DFT results

At the r²SCAN with a full core hole level, an O atom (neighbours In at 2.06 Å (which has 6 O), In at 2.10 Å (5 O), In at 2.15 Å (6 O)) in a-In-Zn-O (cation ratio In:Zn = 2:1) (defect-free, melt-quenched sample 1, broadened by 1 eV, energy scale aligned to the experimental peak of ZnO) (remark: such values missed their lab check; a learned potential made the glass) shows an O K-edge onset energy (σ = 0.25 Mb) of 531.05 eV, a normalized first moment of the O K-edge XAS spectrum over 528–548 eV of 538.24 eV, an E_peak (O K-edge XAS, peak 1 of 3) of 532.8 eV, an O K-edge absorption peak energy (2nd of 3 peaks) of 536.3 eV and an energy position of peak 3 of 3 in the O K-edge absorption spectrum of 539.2 eV. At the r²SCAN with half a core hole level, an O atom (neighbours Zn at 1.90 Å (which has 4 O), Zn at 2.02 Å (4 O), In at 2.11 Å (6 O), In at 2.20 Å (6 O)) in amorphous In-Ga-Zn oxide (In:Ga:Zn = 1:1:2) (defect-free, quenched sample 7, 1 eV broadening, energy scale calibrated to ZnO's measured peak) (remark: such values missed their lab check; a learned potential made the glass) shows an O K-edge onset energy (σ = 0.25 Mb) of 532.07 eV, a normalized first moment of the O K-edge XAS spectrum over 528–548 eV of 538.81 eV, an E_peak (O K-edge XAS, peak 1 of 2) of 534.5 eV and an O K-edge absorption peak energy (2nd of 2 peaks) of 538.4 eV. According to r²SCAN with half a core hole, an O atom (neighbours In at 2.05 Å (which has 4 O), In at 2.06 Å (5 O), In at 2.15 Å (6 O); 3.3 Å from the defect) at an O vacancy (charge +2; the missing O was bonded to 4 In; nearest metals In at 2.3 Å, In at 2.5 Å, In at 2.7 Å, In at 2.8 Å and Zn at 3.1 Å) in a-In-Zn-O (cation ratio In:Zn = 1:1) (spectral broadening 1 eV, measured ZnO peak used as the energy calibration standard) (remark: such values missed their lab check; a learned potential made the glass; includes a lasting rearrangement of the glass) has an O K-edge onset energy (σ = 0.25 Mb) of 530.72 eV, a normalized first moment of the O K-edge XAS spectrum over 528–548 eV of 538.18 eV, an E_peak (O K-edge XAS, peak 1 of 2) of 533.1 eV and an O K-edge absorption peak energy (2nd of 2 peaks) of 539.5 eV. At the LAK with a full core hole on r²SCAN geometries level, an O atom (neighbours Zn at 2.00 Å (which has 4 O), Zn at 2.00 Å (5 O), In at 2.08 Å (5 O), Ga at 2.15 Å (5 O)) in amorphous In-Ga-Zn-O (In:Ga:Zn = 1:1:4) (defect-free, melt-quenched sample 6, broadened by 1 eV, energy scale aligned to the experimental peak of ZnO) (remark: such values missed their lab check; a learned potential made the glass) shows an O K-edge onset energy (σ = 0.25 Mb) of 531.66 eV, a normalized first moment of the O K-edge XAS spectrum over 528–548 eV of 538.69 eV, an E_peak (O K-edge XAS, peak 1 of 2) of 533.7 eV and an O K-edge absorption peak energy (2nd of 2 peaks) of 539.2 eV.